When Cl substituting for S (site 2 of 3) in Zn8S3Se5 [R3m] (1 in 9) is calculated with HSE06, the computed widest gap near the Fermi level is 1.922 eV and the computed gap between filled and empty levels is 0.000 eV. We ran PBEsol on Ti2Fe3As2 [No. 160] and found that its computed widest gap near the Fermi level is 0.738 eV and its computed gap between filled and empty levels is 0.738 eV. We ran PBEsol on Y2Sc3In2N7 [No. 160] (remark: doubtful: it relaxed to a cell whose proportions differ from the given one's by over 8%) and found that its computed widest gap near the Fermi level is 0.634 eV and its computed gap between filled and empty levels is 0.634 eV. We ran evGW@r2SCAN on P incorporated on the N sublattice (6-fold site) in wurtsalt ZnZrN2 [No. 156] (1 out of 18) and found that its computed widest gap near the Fermi level is 2.608 eV and its computed gap between filled and empty levels is 2.608 eV. When a two-dimensional (2D) nanosheet of SnGeSe2 is calculated with PBEsol, the computed widest gap near the Fermi level is 0.789 eV and the computed gap between filled and empty levels is 0.789 eV. When Nb incorporated on the Mo sublattice in Rb2MoO2S2 [No. 15] (1 out of 4) is calculated with HSE06, the computed widest gap near the Fermi level is 1.810 eV, the computed gap between filled and empty levels is 1.426 eV, the net spin moment of the cell is 1 μB and the largest spin moment on one atom is 0.371 μB. We ran rVV10 on 3R-MoS2 [R3m] and found that its computed widest gap near the Fermi level is 0.831 eV and its computed gap between filled and empty levels is 0.831 eV. When ilmenite NiTiO3 [No. 148] is calculated with GW (G0W0@r2SCAN) (remark: not the ground state), the computed widest gap near the Fermi level is 3.795 eV and the computed gap between filled and empty levels is 3.795 eV. We ran HSE06 on Mn incorporated on the Si sublattice in sinoite (Si2N2O) (1 out of 16) and found that its computed widest gap near the Fermi level is 2.312 eV, its computed gap between filled and empty levels is 2.312 eV, its net spin moment of the cell is 3 μB and its largest spin moment on one atom is 2.590 μB. When BaCdP2O7 [No. 2] is calculated with PBEsol, the computed widest gap near the Fermi level is 3.813 eV and the computed gap between filled and empty levels is 3.813 eV. When Cl substituting for F (site 1 of 3) in MgAu2F8 [C2/m] (1 in 24) is calculated with DD-r2SCANH, the computed widest gap near the Fermi level is 5.682 eV and the computed gap between filled and empty levels is 5.682 eV. When MgCd2Zn3Se6 [No. 156] is calculated with HSE06, the computed widest gap near the Fermi level is 1.988 eV and the computed gap between filled and empty levels is 1.988 eV.